| Formula | Case | Functional | Remark | Infrared intensity (per cell, field normal to the surface) [km/mol] |
|---|---|---|---|---|
| SiO₂(101) (α-cristobalite, 4.9 single silanols/nm²) | band of the O-H stretch of hydrogen-bonded OH bonded to Si (the lower in wavenumber of 2 such; one mode per cell) at the reacting site after the step O-H* + SiMe2(NMe2)2 → O-SiMe2(NMe2)* + HNMe2, 1.6 nm² cell | DFT-PBEsol | not checked against measurements; the product may have lower forms | 1400 |
| dimerized Si(100)-(2×1) slab with one Si–NH₂ and one Si–H bond per dimer (all Si–NH₂ on the same side of the row) | band of the antisymmetric Mo-O stretch of O bonded to Mo (one mode per cell) at the reacting site after the step N-H* + MoO2Cl2 → N-MoO2Cl* + HCl, 1.2 nm² cell | DFT-PBEsol | not checked against measurements; the product may have lower forms | 29 |